DFT results

crystal	space group	method	result
KCsSe	P4/nmm	PET-OMAD-S+D3(BJ) (machine-learned potential)	polycrystalline shear modulus in the Voigt-Reuss-Hill approximation 8.99 GPa; Young's modulus (Voigt–Reuss–Hill average) 23.19 GPa; single-crystal elastic constant C11 29.51 GPa; single-crystal elastic constant C12 10.93 GPa; single-crystal elastic constant C13 12.33 GPa; single-crystal elastic constant C33 36.87 GPa
Mg$_2$BN$_2$Cl	C2/c	MACE-MPA-0 (machine-learned potential)	lowest q = 0 optical phonon frequency ν$_{opt}$ (minus sign if imaginary) 93.64 cm⁻¹